Ca2ZrTiN4 in No. 10 | r²SCAN | formation enthalpy: -1.66 eV/atom
La4PtIn12 in No. 229 | r²SCAN | plasma frequency: 3.04 eV | rms electron group velocity at E_F: 5.71 ×10⁵ m/s | ρλ: 32.6 ×10⁻¹⁶ Ω m²